Relaxed structures from a DFT study of the reaction Si-O + H2 → Si-H + H-O of one molecule with one Si-O bond in amorphous Zn2SiO4

They can include metastable forms, forms that only their symmetry keeps from distorting, and reference structures, such as a clean host or a free molecule. Many lattices were held, and may come from another functional. Learned potentials proposed many of the starting structures, and made any amorphous part.

A cell of the film after the reaction (2 H, 64 O, 16 Si and 32 Zn atoms), relaxed in r2SCAN+rVV10:
114
Lattice="10.7586 0.0829 0.1027 0.0851 10.853 0.1202 0.1073 0.1251 11.2043" pbc="T T T"
O 0.303 7.729 0.162
O 8.756 3.355 0.332
Zn 0.764 4.379 0.533
O 5.348 7.776 0.511
Zn 3.404 7.266 0.617
Zn 2.419 1.945 0.945
Zn 5.422 1.118 0.96
Zn 7.076 6.959 0.978
O 7.455 0.597 1.236
O 4.406 4.873 1.272
O 2.045 5.936 1.315
Si 8.437 10.074 1.259
Si 3.063 9.862 1.507
O 1.894 0.177 1.578
Si 9.139 3.397 1.891
O 4.569 10.376 1.853
Zn 0.855 7.484 2.045
O 7.592 8.841 1.971
O 2.203 3.473 2.16
Zn 6.044 4.078 2.162
O 10.231 4.589 2.158
Si 3.051 4.902 2.181
Zn 5.655 8.877 2.172
O 9.775 10.076 2.154
O 2.647 8.497 2.37
O 5.2 2.337 2.488
O 6.666 5.923 2.538
Zn 0.27 0.323 2.56
O 9.975 2.092 2.594
O 7.763 3.282 2.774
Zn 7.97 1.303 3.122
Zn 0.569 3.289 3.3
O 3.246 5.448 3.667
Zn 8.865 8.832 3.681
O 5.245 7.842 3.794
O 10.664 7.996 3.754
Si 5.087 1.637 3.945
O 3.616 0.989 3.996
Si 6.401 6.664 3.965
O 6.345 0.585 4.109
Zn 3.279 7.81 4.155
O 1.1 0.517 4.359
O 7.778 7.388 4.476
O 8.662 10.723 4.583
H 5.643 9.071 4.939
Si 2.586 0.222 4.999
O 5.241 2.715 5.143
O 0.545 3.837 5.088
O 6 5.593 5.103
Zn 2.076 5.091 5.231
O 1.851 7.055 5.233
Si 0.389 7.754 5.214
O 3.086 9.511 5.236
Zn 10.252 0.229 5.528
Si 7.272 10.574 5.639
Zn 6.78 3.72 5.656
O 8.652 4.158 5.653
O 5.838 9.606 5.748
Zn 8.413 6.159 5.859
O 0.222 9.185 5.998
O 10.206 6.795 6.119
Si 10.077 3.552 6.235
O 9.887 1.935 6.382
H 8.032 9.48 6.361
O 2.858 0.881 6.47
Zn 3.941 2.56 6.617
O 3.186 4.317 6.586
Zn 4.666 5.604 6.564
O 7.083 0.909 6.664
Zn 4.195 9.213 6.828
O 3.958 7.293 7.255
O 5.892 4.302 7.405
O 10.466 4.231 7.669
O 7.96 5.969 7.757
Zn 10.717 6.126 7.85
Zn 8.718 1.492 7.892
Zn 10.818 9.123 8.029
Zn 5.837 0.507 8.099
O 1.824 5.984 8.303
O 4.601 1.976 8.445
Zn 2.289 4.119 8.356
Si 7.027 4.779 8.439
O 9.336 10.301 8.374
Zn 2.848 0.518 8.472
Si 2.833 7.227 8.461
O 1.931 8.598 8.54
O 1.737 2.323 8.567
O 4.489 10.07 8.556
O 7.924 3.479 8.813
O 10.034 7.578 9.04
Zn 7.753 7.223 9.215
O 7.046 8.973 9.289
O 7.297 0.676 9.451
O 9.909 1.976 9.472
Si 8.2 10.109 9.508
Zn 9.672 3.968 9.61
O 1.211 0.182 9.667
Si 0.726 1.744 9.699
O 6.471 5.623 9.731
O 3.744 7.062 9.828
O 3.656 3.979 9.862
Si 4.507 2.595 9.962
Zn 5.017 8.854 10
O 10.717 5.463 10.388
Zn 1.393 9.255 10.39
Zn 4.764 5.409 10.512
Zn 7.75 2.263 10.558
Si 10.168 6.995 10.575
O 5.892 2.813 10.812
O 3.82 1.439 10.897
O 8.936 9.864 10.936
O 0.979 2.61 11.084
O 8.636 6.926 11.053
O 3.165 9.342 11.207
